Calculated properties

gaseous MoO2I, name: iododioxomolybdenum by binary-encounter-Bethe (BEB) theory on Hartree-Fock orbitals with an ωB97M-V threshold (remark: not checked against measurements; Hartree-Fock's electronic state may differ from DFT's) -> electron-impact ionization rate coefficient (Maxwellian electrons, kT = 2 eV) 3.2e-16 m³/s, electron-impact ionization rate coefficient (Maxwellian electrons, kT = 3 eV) 2.6e-15 m³/s, electron-impact ionization rate coefficient (Maxwellian electrons, kT = 5 eV) 1.6e-14 m³/s, electron-impact ionization rate coefficient (Maxwellian electrons, kT = 10 eV) 8e-14 m³/s
gaseous RuF2(CO)2, name: dicarbonyldifluororuthenium by binary-encounter-Bethe (BEB) theory on Hartree-Fock orbitals with an ωB97M-V threshold (remark: not checked against measurements; Hartree-Fock's electronic state may differ from DFT's; a ground state's spin is unsure) -> electron-impact ionization rate coefficient (Maxwellian electrons, kT = 2 eV) 9e-17 m³/s, electron-impact ionization rate coefficient (Maxwellian electrons, kT = 3 eV) 8.9e-16 m³/s, electron-impact ionization rate coefficient (Maxwellian electrons, kT = 5 eV) 7.4e-15 m³/s, electron-impact ionization rate coefficient (Maxwellian electrons, kT = 10 eV) 5.1e-14 m³/s
gaseous MgMe(OH), name: hydroxo(methyl)magnesium by binary-encounter-Bethe (BEB) theory on Hartree-Fock orbitals with an ωB97M-V threshold (remark: not checked against measurements) -> electron-impact ionization rate coefficient (Maxwellian electrons, kT = 2 eV) 2.2e-16 m³/s, electron-impact ionization rate coefficient (Maxwellian electrons, kT = 3 eV) 1.8e-15 m³/s, electron-impact ionization rate coefficient (Maxwellian electrons, kT = 5 eV) 1.1e-14 m³/s, electron-impact ionization rate coefficient (Maxwellian electrons, kT = 10 eV) 5.6e-14 m³/s
gaseous ReCl4, name: rhenium tetrachloride by binary-encounter-Bethe (BEB) theory on Hartree-Fock orbitals with an ωB97M-V threshold (remark: not checked against measurements; Hartree-Fock's electronic state may differ from DFT's) -> electron-impact ionization rate coefficient (Maxwellian electrons, kT = 2 eV) 2.5e-16 m³/s, electron-impact ionization rate coefficient (Maxwellian electrons, kT = 3 eV) 2.4e-15 m³/s, electron-impact ionization rate coefficient (Maxwellian electrons, kT = 5 eV) 1.8e-14 m³/s, electron-impact ionization rate coefficient (Maxwellian electrons, kT = 10 eV) 1e-13 m³/s
gaseous In(NMe2)2, name: bis(dimethylamido)indium by binary-encounter-Bethe (BEB) theory on Hartree-Fock orbitals with an ωB97M-V threshold (remark: not checked against measurements; its ionization threshold is unsure) -> electron-impact ionization rate coefficient (Maxwellian electrons, kT = 2 eV) 9.5e-16 m³/s, electron-impact ionization rate coefficient (Maxwellian electrons, kT = 3 eV) 5.6e-15 m³/s, electron-impact ionization rate coefficient (Maxwellian electrons, kT = 5 eV) 3e-14 m³/s, electron-impact ionization rate coefficient (Maxwellian electrons, kT = 10 eV) 1.4e-13 m³/s
gaseous SiMe(NH2)2, name: diamido(methyl)silicon by binary-encounter-Bethe (BEB) theory on Hartree-Fock orbitals with an ωB97M-V threshold (remark: not checked against measurements) -> electron-impact ionization rate coefficient (Maxwellian electrons, kT = 2 eV) 8e-16 m³/s, electron-impact ionization rate coefficient (Maxwellian electrons, kT = 3 eV) 4e-15 m³/s, electron-impact ionization rate coefficient (Maxwellian electrons, kT = 5 eV) 1.9e-14 m³/s, electron-impact ionization rate coefficient (Maxwellian electrons, kT = 10 eV) 8.6e-14 m³/s
gaseous Ga(NHMe), name: (methylamido)gallium by binary-encounter-Bethe (BEB) theory on Hartree-Fock orbitals with an ωB97M-V threshold (remark: not checked against measurements) -> electron-impact ionization rate coefficient (Maxwellian electrons, kT = 2 eV) 5.2e-16 m³/s, electron-impact ionization rate coefficient (Maxwellian electrons, kT = 3 eV) 3.1e-15 m³/s, electron-impact ionization rate coefficient (Maxwellian electrons, kT = 5 eV) 1.6e-14 m³/s, electron-impact ionization rate coefficient (Maxwellian electrons, kT = 10 eV) 6.9e-14 m³/s
gaseous Mo(CO)5(CNMe), name: pentacarbonyl(methyl isocyanide)molybdenum by binary-encounter-Bethe (BEB) theory on Hartree-Fock orbitals with an ωB97M-V threshold (remark: not checked against measurements; its ionization threshold is unsure; Hartree-Fock's electronic state may differ from DFT's) -> electron-impact ionization rate coefficient (Maxwellian electrons, kT = 2 eV) 1.4e-15 m³/s, electron-impact ionization rate coefficient (Maxwellian electrons, kT = 3 eV) 7.1e-15 m³/s, electron-impact ionization rate coefficient (Maxwellian electrons, kT = 5 eV) 3.4e-14 m³/s, electron-impact ionization rate coefficient (Maxwellian electrons, kT = 10 eV) 1.6e-13 m³/s
gaseous GeS2, name: germanium disulfide by binary-encounter-Bethe (BEB) theory on Hartree-Fock orbitals with an ωB97M-V threshold (remark: not checked against measurements) -> electron-impact ionization rate coefficient (Maxwellian electrons, kT = 2 eV) 4.1e-16 m³/s, electron-impact ionization rate coefficient (Maxwellian electrons, kT = 3 eV) 3.2e-15 m³/s, electron-impact ionization rate coefficient (Maxwellian electrons, kT = 5 eV) 1.9e-14 m³/s, electron-impact ionization rate coefficient (Maxwellian electrons, kT = 10 eV) 8.8e-14 m³/s
gaseous WO(NH2), name: amidooxotungsten by binary-encounter-Bethe (BEB) theory on Hartree-Fock orbitals with an ωB97M-V threshold (remark: not checked against measurements; Hartree-Fock's electronic state may differ from DFT's) -> electron-impact ionization rate coefficient (Maxwellian electrons, kT = 2 eV) 3.5e-16 m³/s, electron-impact ionization rate coefficient (Maxwellian electrons, kT = 3 eV) 2.3e-15 m³/s, electron-impact ionization rate coefficient (Maxwellian electrons, kT = 5 eV) 1.3e-14 m³/s, electron-impact ionization rate coefficient (Maxwellian electrons, kT = 10 eV) 6.3e-14 m³/s
gaseous SnClI, name: chloroiodotin by binary-encounter-Bethe (BEB) theory on Hartree-Fock orbitals with an ωB97M-V threshold (remark: not checked against measurements) -> electron-impact ionization rate coefficient (Maxwellian electrons, kT = 2 eV) 6.2e-16 m³/s, electron-impact ionization rate coefficient (Maxwellian electrons, kT = 3 eV) 4.5e-15 m³/s, electron-impact ionization rate coefficient (Maxwellian electrons, kT = 5 eV) 2.5e-14 m³/s, electron-impact ionization rate coefficient (Maxwellian electrons, kT = 10 eV) 1.1e-13 m³/s
gaseous Zn(OEt), name: ethoxozinc by binary-encounter-Bethe (BEB) theory on Hartree-Fock orbitals with an ωB97M-V threshold (remark: not checked against measurements) -> electron-impact ionization rate coefficient (Maxwellian electrons, kT = 2 eV) 3.4e-16 m³/s, electron-impact ionization rate coefficient (Maxwellian electrons, kT = 3 eV) 2.3e-15 m³/s, electron-impact ionization rate coefficient (Maxwellian electrons, kT = 5 eV) 1.3e-14 m³/s, electron-impact ionization rate coefficient (Maxwellian electrons, kT = 10 eV) 6.6e-14 m³/s
gaseous AlBr3(thf), name: tribromo(tetrahydrofuran)aluminium by binary-encounter-Bethe (BEB) theory on Hartree-Fock orbitals with an ωB97M-V threshold (remark: not checked against measurements) -> electron-impact ionization rate coefficient (Maxwellian electrons, kT = 2 eV) 6.3e-16 m³/s, electron-impact ionization rate coefficient (Maxwellian electrons, kT = 3 eV) 5.4e-15 m³/s, electron-impact ionization rate coefficient (Maxwellian electrons, kT = 5 eV) 3.5e-14 m³/s, electron-impact ionization rate coefficient (Maxwellian electrons, kT = 10 eV) 1.8e-13 m³/s
gaseous SiH2(OSiH3), name: dihydrido(siloxo)silicon by binary-encounter-Bethe (BEB) theory on Hartree-Fock orbitals with an ωB97M-V threshold (remark: not checked against measurements) -> electron-impact ionization rate coefficient (Maxwellian electrons, kT = 2 eV) 3.4e-16 m³/s, electron-impact ionization rate coefficient (Maxwellian electrons, kT = 3 eV) 2.3e-15 m³/s, electron-impact ionization rate coefficient (Maxwellian electrons, kT = 5 eV) 1.3e-14 m³/s, electron-impact ionization rate coefficient (Maxwellian electrons, kT = 10 eV) 6.6e-14 m³/s
gaseous AlH2(NMe2), name: (dimethylamido)dihydridoaluminium by binary-encounter-Bethe (BEB) theory on Hartree-Fock orbitals with an ωB97M-V threshold (remark: not checked against measurements) -> electron-impact ionization rate coefficient (Maxwellian electrons, kT = 2 eV) 3.9e-16 m³/s, electron-impact ionization rate coefficient (Maxwellian electrons, kT = 3 eV) 2.8e-15 m³/s, electron-impact ionization rate coefficient (Maxwellian electrons, kT = 5 eV) 1.7e-14 m³/s, electron-impact ionization rate coefficient (Maxwellian electrons, kT = 10 eV) 8.4e-14 m³/s
gaseous MoCl5(SMe), name: pentachloro(methanethiolato)molybdenum by binary-encounter-Bethe (BEB) theory on Hartree-Fock orbitals with an ωB97M-V threshold (remark: not checked against measurements; its ionization threshold is unsure; Hartree-Fock's electronic state may differ from DFT's; spin-contaminated) -> electron-impact ionization rate coefficient (Maxwellian electrons, kT = 2 eV) 4.9e-16 m³/s, electron-impact ionization rate coefficient (Maxwellian electrons, kT = 3 eV) 4.4e-15 m³/s, electron-impact ionization rate coefficient (Maxwellian electrons, kT = 5 eV) 3.1e-14 m³/s, electron-impact ionization rate coefficient (Maxwellian electrons, kT = 10 eV) 1.7e-13 m³/s
gaseous tBuNH2, name: tert-butylamine by binary-encounter-Bethe (BEB) theory on Hartree-Fock orbitals with an ωB97M-V threshold (remark: not checked against measurements) -> electron-impact ionization rate coefficient (Maxwellian electrons, kT = 2 eV) 2.3e-16 m³/s, electron-impact ionization rate coefficient (Maxwellian electrons, kT = 3 eV) 2e-15 m³/s, electron-impact ionization rate coefficient (Maxwellian electrons, kT = 5 eV) 1.4e-14 m³/s, electron-impact ionization rate coefficient (Maxwellian electrons, kT = 10 eV) 8.3e-14 m³/s
gaseous GaHBr2, name: dibromohydridogallium by binary-encounter-Bethe (BEB) theory on Hartree-Fock orbitals with an ωB97M-V threshold (remark: not checked against measurements) -> electron-impact ionization rate coefficient (Maxwellian electrons, kT = 2 eV) 2.8e-16 m³/s, electron-impact ionization rate coefficient (Maxwellian electrons, kT = 3 eV) 2.5e-15 m³/s, electron-impact ionization rate coefficient (Maxwellian electrons, kT = 5 eV) 1.7e-14 m³/s, electron-impact ionization rate coefficient (Maxwellian electrons, kT = 10 eV) 8.5e-14 m³/s
gaseous Si(NMe2), name: (dimethylamido)silicon by binary-encounter-Bethe (BEB) theory on Hartree-Fock orbitals with an ωB97M-V threshold (remark: not checked against measurements) -> electron-impact ionization rate coefficient (Maxwellian electrons, kT = 2 eV) 1.4e-15 m³/s, electron-impact ionization rate coefficient (Maxwellian electrons, kT = 3 eV) 6.2e-15 m³/s, electron-impact ionization rate coefficient (Maxwellian electrons, kT = 5 eV) 2.6e-14 m³/s, electron-impact ionization rate coefficient (Maxwellian electrons, kT = 10 eV) 1e-13 m³/s
gaseous Sn(OH)2, name: dihydroxotin by binary-encounter-Bethe (BEB) theory on Hartree-Fock orbitals with an ωB97M-V threshold (remark: not checked against measurements) -> electron-impact ionization rate coefficient (Maxwellian electrons, kT = 2 eV) 1.8e-16 m³/s, electron-impact ionization rate coefficient (Maxwellian electrons, kT = 3 eV) 1.5e-15 m³/s, electron-impact ionization rate coefficient (Maxwellian electrons, kT = 5 eV) 9.5e-15 m³/s, electron-impact ionization rate coefficient (Maxwellian electrons, kT = 10 eV) 4.9e-14 m³/s
gaseous SnCl4(NCMe), name: (acetonitrile)tetrachlorotin by binary-encounter-Bethe (BEB) theory on Hartree-Fock orbitals with an ωB97M-V threshold (remark: not checked against measurements) -> electron-impact ionization rate coefficient (Maxwellian electrons, kT = 2 eV) 3.3e-16 m³/s, electron-impact ionization rate coefficient (Maxwellian electrons, kT = 3 eV) 3.4e-15 m³/s, electron-impact ionization rate coefficient (Maxwellian electrons, kT = 5 eV) 2.5e-14 m³/s, electron-impact ionization rate coefficient (Maxwellian electrons, kT = 10 eV) 1.4e-13 m³/s
gaseous GeO(OH)2, name: dihydroxooxogermanium by binary-encounter-Bethe (BEB) theory on Hartree-Fock orbitals with an ωB97M-V threshold (remark: not checked against measurements) -> electron-impact ionization rate coefficient (Maxwellian electrons, kT = 2 eV) 1.2e-16 m³/s, electron-impact ionization rate coefficient (Maxwellian electrons, kT = 3 eV) 1.1e-15 m³/s, electron-impact ionization rate coefficient (Maxwellian electrons, kT = 5 eV) 7.9e-15 m³/s, electron-impact ionization rate coefficient (Maxwellian electrons, kT = 10 eV) 4.5e-14 m³/s
gaseous NtBu, name: tert-butylnitrene by binary-encounter-Bethe (BEB) theory on Hartree-Fock orbitals with an ωB97M-V threshold (remark: not checked against measurements) -> electron-impact ionization rate coefficient (Maxwellian electrons, kT = 2 eV) 1.6e-16 m³/s, electron-impact ionization rate coefficient (Maxwellian electrons, kT = 3 eV) 1.5e-15 m³/s, electron-impact ionization rate coefficient (Maxwellian electrons, kT = 5 eV) 1.2e-14 m³/s, electron-impact ionization rate coefficient (Maxwellian electrons, kT = 10 eV) 7.2e-14 m³/s
gaseous Ru(CO)3, name: tricarbonylruthenium by binary-encounter-Bethe (BEB) theory on Hartree-Fock orbitals with an ωB97M-V threshold (remark: not checked against measurements; Hartree-Fock's electronic state may differ from DFT's) -> electron-impact ionization rate coefficient (Maxwellian electrons, kT = 2 eV) 5.5e-16 m³/s, electron-impact ionization rate coefficient (Maxwellian electrons, kT = 3 eV) 3.4e-15 m³/s, electron-impact ionization rate coefficient (Maxwellian electrons, kT = 5 eV) 1.8e-14 m³/s, electron-impact ionization rate coefficient (Maxwellian electrons, kT = 10 eV) 8.7e-14 m³/s
gaseous CHBrI2, name: bromodiiodomethane by binary-encounter-Bethe (BEB) theory on Hartree-Fock orbitals with an ωB97M-V threshold (remark: not checked against measurements) -> electron-impact ionization rate coefficient (Maxwellian electrons, kT = 2 eV) 7.2e-16 m³/s, electron-impact ionization rate coefficient (Maxwellian electrons, kT = 3 eV) 5.4e-15 m³/s, electron-impact ionization rate coefficient (Maxwellian electrons, kT = 5 eV) 3.1e-14 m³/s, electron-impact ionization rate coefficient (Maxwellian electrons, kT = 10 eV) 1.4e-13 m³/s
gaseous [AlBr3]2, name: aluminium tribromide dimer by binary-encounter-Bethe (BEB) theory on Hartree-Fock orbitals with an ωB97M-V threshold (remark: not checked against measurements) -> electron-impact ionization rate coefficient (Maxwellian electrons, kT = 2 eV) 6.1e-16 m³/s, electron-impact ionization rate coefficient (Maxwellian electrons, kT = 3 eV) 5.7e-15 m³/s, electron-impact ionization rate coefficient (Maxwellian electrons, kT = 5 eV) 4e-14 m³/s, electron-impact ionization rate coefficient (Maxwellian electrons, kT = 10 eV) 2e-13 m³/s
gaseous HfCl2Br, name: bromodichlorohafnium by binary-encounter-Bethe (BEB) theory on Hartree-Fock orbitals with an ωB97M-V threshold (remark: not checked against measurements; Hartree-Fock's electronic state may differ from DFT's) -> electron-impact ionization rate coefficient (Maxwellian electrons, kT = 2 eV) 4.3e-16 m³/s, electron-impact ionization rate coefficient (Maxwellian electrons, kT = 3 eV) 3.3e-15 m³/s, electron-impact ionization rate coefficient (Maxwellian electrons, kT = 5 eV) 2.1e-14 m³/s, electron-impact ionization rate coefficient (Maxwellian electrons, kT = 10 eV) 1e-13 m³/s
gaseous ZrF4(py), name: tetrafluoro(pyridine)zirconium by binary-encounter-Bethe (BEB) theory on Hartree-Fock orbitals with an ωB97M-V threshold (remark: not checked against measurements; Hartree-Fock's electronic state may differ from DFT's) -> electron-impact ionization rate coefficient (Maxwellian electrons, kT = 2 eV) 1.5e-16 m³/s, electron-impact ionization rate coefficient (Maxwellian electrons, kT = 3 eV) 1.5e-15 m³/s, electron-impact ionization rate coefficient (Maxwellian electrons, kT = 5 eV) 1.3e-14 m³/s, electron-impact ionization rate coefficient (Maxwellian electrons, kT = 10 eV) 8.5e-14 m³/s
gaseous Nb(O)Me, name: methyloxoniobium by binary-encounter-Bethe (BEB) theory on Hartree-Fock orbitals with an ωB97M-V threshold (remark: not checked against measurements; Hartree-Fock's electronic state may differ from DFT's) -> electron-impact ionization rate coefficient (Maxwellian electrons, kT = 2 eV) 6e-16 m³/s, electron-impact ionization rate coefficient (Maxwellian electrons, kT = 3 eV) 3.4e-15 m³/s, electron-impact ionization rate coefficient (Maxwellian electrons, kT = 5 eV) 1.7e-14 m³/s, electron-impact ionization rate coefficient (Maxwellian electrons, kT = 10 eV) 7.5e-14 m³/s
gaseous [NbCl5]2, name: niobium pentachloride dimer by binary-encounter-Bethe (BEB) theory on Hartree-Fock orbitals with an ωB97M-V threshold (remark: not checked against measurements; Hartree-Fock's electronic state may differ from DFT's) -> electron-impact ionization rate coefficient (Maxwellian electrons, kT = 2 eV) 4.6e-16 m³/s, electron-impact ionization rate coefficient (Maxwellian electrons, kT = 3 eV) 5e-15 m³/s, electron-impact ionization rate coefficient (Maxwellian electrons, kT = 5 eV) 4e-14 m³/s, electron-impact ionization rate coefficient (Maxwellian electrons, kT = 10 eV) 2.3e-13 m³/s
gaseous ZrCl3(NHtBu), name: (tert-butylamido)trichlorozirconium by binary-encounter-Bethe (BEB) theory on Hartree-Fock orbitals with an ωB97M-V threshold (remark: not checked against measurements; Hartree-Fock's electronic state may differ from DFT's) -> electron-impact ionization rate coefficient (Maxwellian electrons, kT = 2 eV) 3.6e-16 m³/s, electron-impact ionization rate coefficient (Maxwellian electrons, kT = 3 eV) 3.6e-15 m³/s, electron-impact ionization rate coefficient (Maxwellian electrons, kT = 5 eV) 2.7e-14 m³/s, electron-impact ionization rate coefficient (Maxwellian electrons, kT = 10 eV) 1.6e-13 m³/s
gaseous Ta(OEt)5, name: pentaethoxotantalum by binary-encounter-Bethe (BEB) theory on Hartree-Fock orbitals with an ωB97M-V threshold (remark: not checked against measurements; Hartree-Fock's electronic state may differ from DFT's) -> electron-impact ionization rate coefficient (Maxwellian electrons, kT = 2 eV) 5.1e-16 m³/s, electron-impact ionization rate coefficient (Maxwellian electrons, kT = 3 eV) 4.9e-15 m³/s, electron-impact ionization rate coefficient (Maxwellian electrons, kT = 5 eV) 3.7e-14 m³/s, electron-impact ionization rate coefficient (Maxwellian electrons, kT = 10 eV) 2.2e-13 m³/s